Simulation summary

Within HSE06 ΔSCF on r2SCAN+rVV10 geometries, a surface Hf atom (bonded to 6 O and H; 1.6 Å below the adsorbate-free surface's top heavy atom) beside the adsorbed product of the step O-SiH2(NHtBu)* + H2O → O-SiH2(OH)* + tBuNH2 (earlier: SiH2(NHtBu)2 binds at O-H and loses NHtBu as tBuNH2) on hydroxylated monoclinic HfO2(-111), with 2.3 terminal OH and 2.3 bridging OH per nm² (coverage 0.76 per nm²) (remark: its lab check passed, but had no case like this; its calibration, in a metal, may not carry over; the product may have lower forms; less sure for a transition metal in a compound) is found to have a BE(Hf 4f7/2) relative to E_vac of the surface prior to adsorption (single-line experimental calibration) of 21.34 eV.